Pd3In in Fmmm | vdW-DF3-opt2 | computed energy band gap: 0.00 eV
Y5Sc4In4 in I4/m, (101) slab, 4.4 Å thick | r2SCAN meta-GGA | computed energy band gap: 0.00 eV
high-pressure uranic oxide | r2SCAN meta-GGA | computed energy band gap: 2.29 eV; vs observed: UO3 (phase not stated): band gap 2.3 eV
Zr2V2C3N in C2/m | HISS+SOC | computed energy band gap: 0.00 eV
SrBiAs in Cmcm, (001) slab, 10.8 Å thick | HSE12 | computed energy band gap: 0.00 eV
TiAl6 in C2/m | HSEsol | computed energy band gap: 0.00 eV
Mg5Zn in P-6m2, (11-20) slab, 4.7 Å thick | HSE06 hybrid DFT | computed energy band gap: 0.00 eV
Hf2Ti4In3 in C2/m, (100) slab, 6.9 Å thick | r2SCAN meta-GGA | computed energy band gap: 0.00 eV
Co2Hf3Ge4 in C2/m, (010) slab, 7.9 Å thick | r2SCAN meta-GGA | computed energy band gap: 0.00 eV
MoSi3C4 in Cm, (010) surface, 4.6 Å film | r2SCAN meta-GGA | computed energy band gap: 0.00 eV
MoNiAs in P-62m, (10-10) slab, 20.6 Å thick | r2SCAN meta-GGA | computed energy band gap: 0.00 eV
Co5NiAl6 in Immm | HISS | computed energy band gap: 0.00 eV
Au6Si in R-3 | HSEsol | computed energy band gap: 0.00 eV
NbV2C in Cmcm | HSE06 hybrid DFT | computed energy band gap: 0.00 eV
CoPd4Al5 in P4/mmm, (101) surface, 11.6 Å film | HSE06 hybrid DFT | computed energy band gap: 0.00 eV
Hf4GeC2P in P-6m2, (11-20) slab, 6.6 Å thick | HSE06 hybrid DFT | computed energy band gap: 0.00 eV